DFT results

PbGe4O9 (C2), neutral Ge vacancy (site 1 of 3), 28-atom cell / LDA / net μ_spin per cell: 0.000 μB / maximum local spin moment: 0.000 μB